| formula | symmetry | case | method | remark | result | lab value |
|---|---|---|---|---|---|---|
| Ti₂FePt₂CuAl₂ | P4̄m2 | Ni_Cu defect, 1/4 substitution | MACE-MPA-0 (machine-learned potential) | - | substitution energy E_sub -0.39 eV | - |
| ScAuGa(112̄0) surface | P6₃/mmc | 4.4 Å thick layer | PBEsol | - | electron work function 4.32 eV | - |
| TaCo₄Al₅ | P4/mmm | - | vdW-DF | - | electronic density of states near the Fermi level (within about 0.2 eV) 0.485 states/eV per atom | - |
| TaRh₂(001) surface | Pnma | 16.5 Å thick layer | r2SCAN+SOC | doubtful: it includes the strain energy of another functional's geometry | γ_surf 2.43 J m-2 | - |
| FeSi-type OsSi | P2₁3 | - | TM | - | formation enthalpy -0.47 eV per atom | formation enthalpy -65.2 kJ/mol (298 K) |
| NiAs-type AlP | P63/mmc | Mo substituting for Al, 1 in 24 | r2SCAN+D3(BJ)-ATM | - | electronic density of states near the Fermi level (within about 0.4 eV) 0.137 states/eV per atom; DOS spin polarization near EF 19.14 %; total spin moment per cell 2.634 Bohr magnetons; maximum spin magnetic moment on a single atom 1.717 Bohr magnetons | - |
| MgHfNiZn | F-43m | (110) surface, 8.9 Å film | HSE06 | - | electron work function 4.06 eV | - |
| HfTi₂VO₈ | Cm | neutral Va_Ti defect (6-fold site), 36-atom supercell, referenced to the pure elements | SOGGA11 | doubtful: it includes the strain energy of another functional's geometry | ΔEf 8.07 eV | - |
| Sn4Ge4Se3STe4 | Cm | - | r2SCAN+rVV10 | - | volumetric mass density 5.835 g/cc; mean nearest-neighbour (NN) spacing 2.683 Å; lattice parameter along the a axis 9.404 Å; unit-cell edge length b 8.178 Å; cell parameter along the c axis 12.33 Å; angle between the a and c axes of the conventional cell 112.0 deg | - |
| InGaS₂Se | Cmc2₁ | two-dimensional (2D) nanosheet, 1-layer | HSEsol | - | theoretical electronic band gap 2.92 eV | - |
| PtPdTe₃S | - | Au_Pt defect in a sheet, 1/4 substitution | HSE06 | doubtful | electron work function 4.43 eV | - |
| YNi₂GeP | I4mm | Si_Ge defect, 1/5 substitution | MACE-MPA-0 (machine-learned potential) | - | substitution energy E_sub -0.40 eV | - |
| Ta₄AlGe(100) surface | I422 | 6.2 Å thick layer | HSE06 | - | theoretical electronic band gap 0.00 eV | - |
| Ba2LaNbO6 | P21/c | neutral Ba vacancy, 40-atom cell | r2SCAN | - | mean outward displacement of first-shell atoms from the defect site 0.370 Å; maximum host-atom displacement 0.538 Å | - |
| stannite Ag2CdGeSe4 | I-42m | (100) surface, 14.7 Å film | r2SCAN | - | E_vac − E_VBM 6.04 eV | - |
| NiAu₂Sb₆ | P3̄1m | - | vdW-DF2 | doubtful: it includes the strain energy of another functional's geometry | formation enthalpy 0.14 eV per atom | - |